Calculated properties

| compound | symmetry | functional | remark | result |
|---|---|---|---|---|
| PtAgNaF6 | P312, #149 | r2SCAN-L | doubtful | m_h* (harmonic average over directions) 6.701 m_0 |
| YLaRb2O4 | P2/m, #10 | DFT (r2SCAN) | - | m_h* (harmonic average over directions) 1.145 m_0; highest zone-center phonon frequency of the computed cell 480.8 cm^-1 |